CdSn3Zn2O6 [P4mm] by HSE06 → computed energy gap 0.90 eV
ordered W0.75Mo0.25Te2 [P-6m2], -1.5% biaxial strain parallel to (0001) by HSE06@PBE → computed energy gap 1.06 eV
VW3Si4 [Pmm2] by PBEsol → computed energy gap 0.00 eV
Ge2SeTe, sheet, +2% uniaxial strain in its plane, at right angles to a shortest lattice vector by PBE0@PBE → computed energy gap 1.61 eV
PtCoOSe [R3m], +1.5% uniaxial strain along [1-100] by r2SCAN → computed energy gap 0.00 eV
GaAsP2Se6 [P21] by HSE06@PBE → computed energy gap 1.15 eV
LaOBiSe2 [P4/nmm], in the unit cell of LaOBiS2 by PBE+D3(BJ) → computed energy gap 0.32 eV
TiO2 [Pnma], +0.75% shear strain between [100] and [010] by PBEsol+U → computed energy gap 3.48 eV [expt.: unstrained TiO2 (phase not stated): band gap = 3.0 eV (298 K)]
H2HgSiO4 [Pm] by GW (G0W0 from PBEsol) → computed energy gap 2.20 eV
wurtzite AlP [P63mc] by PBE → computed energy gap 1.94 eV [expt.: AlP (zincblende, F-43m): band gap = 2.52 eV (300 K, indirect)]
TaWTe4 [P-6m2], -2% biaxial strain in the (0001) plane by LDA → computed energy gap 0.00 eV
ordered W0.5Mo0.5Se2, ultrathin sheet, under an in-plane biaxial strain of -1% by HSE06 → computed energy gap 2.05 eV
BiIn2GaSe6 [R3] by BLYP → computed energy gap 0.67 eV
Pb3SnO4 [Pm], +2% biaxial strain parallel to (001) by LDA → computed energy gap 1.28 eV
Mg3Cd4SeTe6 [Cm], +1% biaxial strain in the (001) plane by PBEsol+D3 → computed energy gap 1.41 eV
ordered In0.5Ga0.5S [R3m] by GW (G0W0 from PBE) → computed energy gap 1.87 eV